Computed values

Calculations on interstitial O near the interface of HfO2 on Si(001) (0.5 Å into the amorphous HfO2 from interface 1, the upper (001) face of Si against HfO2, bonded to 1 Hf + 2 Si at charge 0, bonded to 1 Hf + 1 Si at charge -2) with TASK (remark: one site in one model; one charge is only metastable; includes a wider rearrangement of the stack; the defect moves or rebonds away from this site; not converged with the cell's size; the same calculation in HSE06 missed its lab check) yield a transition level above valence band of Si (0/-2) of 1.42 eV.
Calculations on O diffusion along the Σ9 (221)[1-10] symmetric tilt grain boundary in fcc Ag with RPBE (remark: the same calculation in r2SCAN missed its lab check) yield an energy of the substitutional O above the most stable state of O there of 0.27 eV and an energy of the interstitial O above the most stable state of O there of 0.00 eV.
With LAK ΔSCF on r²SCAN geometries, we obtain for an O atom (neighbours Ga at 1.87 Å (which has 4 O), Zn at 2.08 Å (4 O), In at 2.18 Å (6 O), In at 2.40 Å (6 O); 2.6 Å from the defect) at an O vacancy (charge +2; the missing O was bonded to 1 In and 2 Ga; nearest metals In at 2.4 Å, Ga at 2.4 Å, Zn at 2.7 Å, Zn at 2.8 Å and Zn at 3.0 Å) in amorphous In-Ga-Zn-O (In:Ga:Zn = 1:2:1) (remark: not checked against measurements; a learned potential made the glass; without the cell's charged background, about 0.2 eV higher per unit of positive charge) a core-level O 1s binding-energy shift (relative to its element's mean in the defect-free film) of 0.07 eV.
With HSE06 on r²SCAN+rVV10 geometries, we obtain for polar orthorhombic (Pca21) ZrO₂ with Sr on 6.25% of the cation sites and compensating vacancies on 3.12% of the O sites (clamped to the polar phase's (111) plane at -2% biaxial strain, in its own lowest orientation, one quasi-random Zr30Sr2O62 cell) (remark: not checked against measurements) a calculated band gap (counting any defect levels) of 5.22 eV.
Calculations on the reactant complex of the gas-phase abstraction Ru(cod)(CO)3 + Cl → Ru(cyclo[CH2CH2CHCHCH2CHCHCH])(CO)3 + HCl (doublet; cod: 1,5-cyclooctadiene) with ωB97X-D3(BJ) yield a C-H distance (bond that the reaction breaks) of 1.10 Å, a C-H Mayer bond order (bond that the reaction breaks) of 0.92, a Cl-H distance (bond that the reaction forms) of 2.60 Å and a Cl-H Mayer bond order (bond that the reaction forms) of 0.02.
With RPBE on r²SCAN geometries, we obtain for one impact of a neutral 50 eV Ar atom on hydroxylated monoclinic HfO2(001), with 7.6 bridging OH per nm², after adding 7.6 HF per nm² (incident along the normal, aimed at a point 0.1 Å from the highest Hf atom, on a line that passes 0.70 Å from F at the top and 1.99 Å from H at the top, slab at 0 K, at the moment of the greatest force on the projectile) (remark: not checked against measurements; one trajectory, not a mean) a potential energy (relative to the slab at rest and the projectile far away) of 14.38 eV.
With r²SCAN on r²SCAN+rVV10 geometries, we obtain for one H2O molecule in amorphous In2O3 (at one cell's lowest site, centred 1 Å from the nearest atom of the undisturbed glass, closest contact H to O 1.32 Å) (remark: not checked against measurements; a learned potential made the glass; bonds of the glass change; for the intact gas, which may also react with the glass) a solution energy (from the free gas, negative if bound) of 0.15 eV.
With DD-PBE0 on HSE06 geometries, we obtain for Ca on Al's site next to Ti on Al's site in wurtzite AlN in P63mc (charge -1, spin 1/2, about Cs symmetry, nucleus: Ti with 4 N at 1.90 to 2.05 Å, part of the defect and with the most spin) a net spin on the atom (in its Voronoi cell) of 0.870 electrons.
With r2SCAN, we obtain for tetragonal (P42/nmc) Hf0.75Zr0.25O2 with Gd on 12.5% of the cation sites and compensating vacancies on 3.12% of the O sites (stress-free, one quasi-random Hf21Zr7Gd4O62 cell) (remark: not checked against measurements; the tetragonal cell is distorted, and is tetragonal only on average; the cell is held, and may deform if free; nearer to cubic than to tetragonal) a mean optical permittivity of 4.69.
With BEEF-vdW on rev-vdW-DF2 geometries, we obtain for an ordered monolayer of the carboxylic acid C7H5F9O2 (R-COOH → RCOO* + ½ H2, R = 1H,1H,2H,2H-perfluorohexyl) on bare W(110) (2.36 molecules per nm², 1 per cell) (remark: not checked against measurements; a carboxylate has bent over, and binds through its carbon too) a reaction energy per molecule (from the uncoated surface and the gas, negative if favourable) of -2.25 eV.
With PBEsol, we obtain for interfacial Mn at coincident Ir(111)/TiN(001) (one solute atom per 1.02 nm², matched at 16:11 surface cells, rotated by 4.3°, TiN strained by 3.6% and 0.3%) (remark: the same calculation in r2SCAN missed its lab check; an idealized interface, with no sites tried inside the TiN) a Rice-Wang change in the work of separation per solute atom (negative if embrittling) (solute on the Ir fracture surface) of -0.27 eV.
With r²SCAN+rVV10, we obtain for the reaction Si-O + NH3 → Si-NH2 + H-O of one molecule with one Si-O bond in amorphous-phase La₂Si₂O₇ (mean over 2 typical bonds) (remark: barely checked against measurements; a learned potential made the glass; probably about 0.2 eV too low, to judge by coupled cluster on molecules; the search is unsure in glasses with a metal; at some sites the attacked bond doesn't fully break; a higher saddle may lie on the way; at some sites it includes a lasting rearrangement of the glass) a transition-state energy (relative to the free gas and the empty glass) of 2.09 eV.
With optB88-vdW//rev-vdW-DF2, we obtain for the reaction CH3CH2CH* → CH3CH2C* + H* on Si-terminated Mo5Si3(110) (remark: not checked against measurements) a reaction energy (each species adsorbed separately) of -0.35 eV.
Calculations on a silver interstitial defect (Agᵢ) in ordered Sc₀.₁₂₅Al₀.₈₇₅N in Cm (an ordered alloy) with G0W0 from r²SCAN + r²SCAN relaxation energies (remark: a lower state may be missing; less sure for a partly filled d or f shell; the carriers may be the host's own; a charge may not be stable; the host's gap may be too narrow; not converged with the cell's size; not checked against measurements) yield a transition level above valence band (+2/+1) of 0.06 eV.
With LDA, we obtain for a 3-layer stack of α-In2Se3-type In2S3 (fourfold side down) in AbBcA BaAcB AbBcA stacking (sites lettered from the bottom, anions in capitals) (remark: not checked against measurements; rough, as the gap is nearly or fully closed) a valence band maximum relative to the vacuum above of -7.176 eV and a conduction band minimum relative to the vacuum above of -7.219 eV.
Calculations on the gas-phase ligand exchange NiCl2 + Si(CH3)3(N(CH3)2) → Ni(N(CH3)2)Cl + SiCl(CH3)3 with transition-state theory with Eckart tunneling on ωB97M-V//ωB97X-D3(BJ) (remark: not checked against measurements; the pair may be trapped as a complex) yield a log10 of the reaction probability per collision (100 °C, high-pressure limit) of -9.9, a log10 of the reaction probability per collision (200 °C, high-pressure limit) of -9.1, a log10 of the reaction probability per collision (300 °C, high-pressure limit) of -8.5 and a log10 of the reaction probability per collision (400 °C, high-pressure limit) of -8.0.
Calculations on an O atom (neighbours Ga at 1.84 Å (which has 4 O), Ga at 1.87 Å (4 O), Ga at 1.88 Å (4 O); 2.55 Å from the defect) at an O vacancy (charge 0; the missing O was bonded to 3 Ga; nearest metals Ga at 1.4 Å, Ga at 1.7 Å, Ga at 2.4 Å, Ga at 3.5 Å and In at 3.6 Å) in amorphous In-Ga-Zn oxide (In:Ga:Zn = 1:4:1) (1 eV broadening, energy scale calibrated to ZnO's measured peak) with r²SCAN with half a core hole (remark: such values missed their lab check; a learned potential made the glass) yield an onset of the O K-edge absorption (where the cross-section reaches 0.25 Mb) of 533.36 eV, a centroid of the O K-edge absorption (over 528 to 548 eV) of 539.27 eV and a peak energy of the O K-edge absorption (the only peak) of 538.8 eV.
Calculations on the reaction SiHCl3* → SiCl3* + H* on Si-terminated Mo3Si(110) precovered with 14.8 F per nm² (1.35 nm² cell) with r²SCAN+rVV10//rev-vdW-DF2 (remark: the same calculation in rev-vdW-DF2 missed its lab check on clean surfaces' barriers; the surface itself rearranges; the layer rearranges into a lower form than its reference; the layer has a lower arrangement that the search missed; counts from the reactant's rearranged layer; the top may be too high, as its layer is in a higher form than the reactant's; may include a further rebuilding of the surface; the barrier may be too low, as DFT didn't follow the whole path) yield an activation barrier from the adsorbed reactant of 1.20 eV.
Calculations on a Si vacancy near the Si₂N₂O/Si(001) interface (3.5 Å into the Si from interface 1, at a site bonded to 4 Si) with TASK (remark: one site in one model; one charge is only metastable; the same calculation in HSE06 missed its lab check) yield a transition level above valence band of Si (-2/-3) of 1.38 eV.
Calculations on a Ga atom (bonded to 5 O; to 6 O without the defect; 1.86 Å from the defect) at an O vacancy (charge +2; the missing O was bonded to 3 Ga; nearest metals Ga at 1.9 Å, Ga at 1.9 Å, Ga at 2.0 Å, Ga at 3.1 Å and Ga at 3.2 Å) in amorphous Ga2O3 with LAK on r²SCAN geometries (remark: such values missed their lab check; a learned potential made the glass) yield a quadrupole coupling C_Q of ⁷¹Ga of 19.3 MHz.
Calculations on an O atom (bonded to C, and to Ga of the surface) of intact adsorbed HCOOH on clean GaAs(110) surface (coverage 0.74 per nm²) with r²SCAN+rVV10 yield a bond length O-C of 1.22 Å, a bond length O-Ga (to the surface) of 2.06 Å and a height above the adsorbate-free surface's top heavy atom of 1.0 Å.
With r2SCAN, we obtain for O bound to the Si vacancy in Si₂Ta in P6₂22 (O next to 1 Si) (remark: rough, from a coarse k-mesh) a relaxation volume of 0.7 Å³.
Calculations on the dissociation step *CH₂C → *CH₂ + *C on the (100) facet of Ir with RPBE//rev-vdW-DF2 (remark: not checked against measurements) yield a reaction energy (each species adsorbed separately) of -0.08 eV.
With ωB97M-V//ωB97X-D3(BJ), we obtain for the gas-phase dissociation WCl5(OtBu)⁺ → WCl4(OtBu) + Cl⁺ (remark: not checked against measurements; the ion is at best metastable) a dissociation energy at 0 K of 5.58 eV.
Calculations on an O atom (bonded to 2 In and 2 Zn; 3.40 Å from the defect) at interstitial H (charge +1; as a hydroxyl; nearest metals Zn at 2.4 Å, Zn at 2.5 Å, Zn at 2.7 Å, Zn at 2.8 Å and Ga at 3.1 Å) in amorphous In-Ga-Zn oxide (In:Ga:Zn = 3:1:2) with LAK on r²SCAN geometries (remark: such values missed their lab check; a learned potential made the glass) yield a quadrupole coupling C_Q of ¹⁷O of 1.29 MHz.
Calculations on a near-interfacial Fe_i defect in the SiO₂-on-Si(001) structure (model #2) (1.5 Å into the Si from interface 1, bonded to 4 O at charge +2, bonded to 6 Si at charge -2) with HSE06 (remark: one site in one model; its rebonding leaves an atom further out short of a bond; the defect moves or rebonds away from this site) yield a net spin moment (charge state -2) of 0.00 μB, a length of the Fe atom's shortest bond, to Si (charge state -2) of 2.077 Å and an intrinsic atomic orbital (IAO) charge of the Fe atom (charge state -2) of -0.13 e.
With DD-RSH-CAM, we obtain for a rhenium substitutional on beryllium (Re_Be) in wurtzite BeO in P6₃mc a distance from the Re atom to its nearest neighbour, O (charge +2) of 1.82 Å, a displacement of the Re atom from the lattice site (charge +2) of 0.29 Å, a distance from the Re atom to its nearest neighbour, O (charge +1) of 1.91 Å, a displacement of the Re atom from the lattice site (charge +1) of 0.29 Å, a distance from the Re atom to its nearest neighbour, O (charge 0) of 1.98 Å and a displacement of the Re atom from the lattice site (charge 0) of 0.36 Å.
Calculations on the titanium-arsenic pair (Ti_Si–As_Si) in 4H-CSi in P6₃mc (4H polytype, charge 0, spin 1/2, on the hexagonal site of Si and the quasi-cubic site of Si, about Cs symmetry, nucleus: Ti with 4 C at 2.01 to 2.13 Å, part of the defect and with the most spin) with r²SCAN on HSE06 geometries (remark: transition-metal guests' couplings missed their lab check; the orbital term is left out, and may be large; in a test radical the isotropic part was over 25% off the all-electron value) yield an axial ⁴⁷Ti hyperfine coupling b (A∥ = a + 2b) of 10.7 MHz.
With binary-encounter-Bethe (BEB) theory on G0W0 levels//ωB97X-D3(BJ), we obtain for gaseous Ag(dmae) (name: (2-dimethylaminoethoxo)silver) (remark: not checked against measurements) a total electron-impact ionization cross section at 8 eV of 0.0858 Å², a total electron-impact ionization cross section at 10 eV of 0.789 Å², a total electron-impact ionization cross section at 12 eV of 1.69 Å², a total electron-impact ionization cross section at 15 eV of 4.07 Å², a total electron-impact ionization cross section at 20 eV of 8.81 Å² and a total electron-impact ionization cross section at 30 eV of 15.7 Å².
Calculations on a bilayer of GaSe-type Ga2SeTe (Te-Ga-Ga-Se from the bottom) on SnSe2 in AbC AbbA stacking (sites lettered from the bottom, anions in capitals, strained to a common lattice) with HSE06 on r²SCAN+rVV10 geometries (remark: not checked against measurements) yield a calculated band gap of 0.37 eV.
With r²SCAN+rVV10, we obtain for antipolar Pbca-HfO₂ with 12.5% of the host cations replaced by yttrium and 3.12% of the oxygen sites left vacant to compensate (clamped to the polar phase's (001) plane at -2% biaxial strain, in its own lowest orientation, one quasi-random Hf28Y4O62 cell) (remark: not checked against measurements) an energy relative to the polar Pca21 film of -36.6 meV per formula unit.
With r2SCAN, we obtain for a Ga atom (bonded to 4 O; 3.43 Å from the defect) at an O vacancy (charge 0; the missing O was bonded to 1 Ga and 3 Zn; nearest metals Zn at 1.5 Å, Ga at 2.2 Å, Zn at 2.4 Å, Zn at 2.6 Å and Ga at 3.1 Å) in amorphous In-Ga-Zn-O (In:Ga:Zn = 1:3:6) (remark: not checked against measurements; a learned potential made the glass; it may ionize in a larger cell; with the core hole its sign may differ) an initial-state Ga 1s binding-energy shift (relative to its element's mean in the defect-free film) of 0.00 eV and an initial-state Ga 1s binding-energy shift (relative to the same atom without the defect) of -0.19 eV.